First-principles data

| Crystal | Space group | Case | Theory | Remark | Result |
|---|---|---|---|---|---|
| MgBiO3 | #14 | (010) slab | DFT-r2SCAN | - | ionization energy 6.40 eV |
| ordered In0.75Ga0.25Sb | #215 | - | r2SCAN+rVV10 | - | V/N 33.0 Å³ per atom |
| TiKPSe5 | #12 | - | r2SCAN's bands fitted to HSE06's (with spin-orbit coupling) | - | HSE06+SOC band gap of the bands used 1.63 eV |
| thorium digermanide | #63 | - | r2SCAN, with independent particles | - | film k at 193 nm 2.57; optical constant n of the film at a wavelength of 193 nm 1.51; thickness for OD 3 at 193 nm 42 nm |
| Co2Fe7Lu3 | #166 | (11-26) slab | DFT-r2SCAN | - | vacuum work function 3.72 eV |
| ThSbSe | #129 | - | r2SCAN+rVV10 | with spin-orbit coupling | energy above the lowest-energy combination of other phases 32 meV per atom |
| Bi2FeLu6 | #189 | - | r2SCAN+rVV10 | - | formation energy -0.45 eV per atom |
| ZnFeF4 | P2/c | temperature: 300, grain: 20 | Boltzmann equation in r2SCAN+U | - | mean fractional linewidth ⟨Γ/ω⟩ at T = 300 K from the r2SCAN+U phonon Boltzmann equation 6.51 %; coherence fraction κ_C/κ_L at 300 K (r2SCAN+U, BTE) 28.61 % |
| CuBa2S2Br2 | #139 | - | DFT-r2SCAN | - | energy of the first peak relative to the first inflection point 0.8 eV |
| Ga2ZnLa3 | #164 | - | G₀W₀@r2SCAN | - | inelastic lifetime τ of 2 eV electrons in the G0W0 approximation 9.6 fs; G0W0 electron inelastic mean free path at 2 eV 0.9 nm; G0W0 electron inelastic mean free path at 5 eV 0.4 nm; hot-hole lifetime at 2 eV (G0W0) 2.6 fs; hot-hole inelastic mean free path λ_h at 2 eV from one-shot GW 1.11 nm |
| InAg2Mg | #225 | - | G₀W₀@r2SCAN | - | inelastic lifetime τ of 2 eV electrons in the G0W0 approximation 23.3 fs; G0W0 electron inelastic mean free path at 2 eV 28.9 nm; G0W0 electron inelastic mean free path at 5 eV 5.08 nm; hot-hole lifetime at 2 eV (G0W0) 11.8 fs; hot-hole inelastic mean free path λ_h at 2 eV from one-shot GW 13.9 nm |
| InHfAg2 | #225 | - | DFT-r2SCAN | - | shear modulus of elasticity 27 GPa; Young's modulus 74 GPa |
| ordered Mg0.5Zn0.5Se0.5S0.5 | #156 | - | Boltzmann equation in r2SCAN | - | relative coherence contribution to the lattice thermal conductivity at 300 K (BTE, r2SCAN) 0.40 %; ratio of κ_L in the most conductive direction to that in the least conductive at 300 K (Boltzmann transport, r²SCAN) 1.39; lattice thermal conductivity along the least conductive direction at 300 K (BTE, r2SCAN) 13.61 W m-1 K-1; r2SCAN Boltzmann-equation mean phonon linewidth relative to frequency at 300 K 1.03 %; isotropic average of the lattice thermal conductivity at 300 K at the r2SCAN level 17.1 W m-1 K-1 |
| phosphorus oxynitride | #24 | - | DFT-HSE06 | - | a-axis lattice thermal conductivity at 300 K (BTE, HSE06) 49.74 W m-1 K-1; bb component of the lattice thermal conductivity tensor at 300 K (BTE with HSE06 force constants) 52.98 W m-1 K-1; lattice thermal conductivity along the c axis at 300 K (BTE, HSE06) 42.41 W m-1 K-1; cutoff MFP giving half of the total lattice thermal conductivity at 300 K by the BTE with the HSE06 hybrid functional 46.5 nm; directionally averaged lattice thermal conductivity κ_L of the isotopically pure crystal at 300 K from the HSE06 phonon BTE 48.43 W m-1 K-1; four-phonon scattering fraction for heat-carrying phonons at 300 K (BTE, HSE06) 11.3 % |
| Ti3CN2 | #71 | - | phonons alone in r2SCAN, at 300 K | - | electron MFP at 300 K (r²SCAN, incl. SOC correction if any) 5.7 nm; intrinsic (phonon-limited) resistivity ρ_e-ph at T = 300 K (r²SCAN plus SOC correction, if any) 15.33 micro-ohm cm |
| SrSn3S4 | R-3m | - | DFT-r2SCAN | - | net spin moment 0.00 μB per atom |